Computed values

harmonic transition-state theory on RPBE//rev-vdW-DF2 gives the reaction Ir(CH2CHCHCH2)(Cp)* → Ir(CH2CHCHCH2)* + (Cp)* on Ir(111) precovered with 7.4 O per nm² (slab area 1.61 × 10⁻¹⁴ cm² per cell) (remark: DFT didn't follow the whole path; may be too fast, as any rise to the separated fragments isn't counted; the reactant is unbound in this method, so this means little) a log10 of the forward rate constant in s⁻¹ (200 °C) of -3.1, a log10 of the forward rate constant in s⁻¹ (300 °C) of -0.2 and a log10 of the forward rate constant in s⁻¹ (400 °C) of 1.9.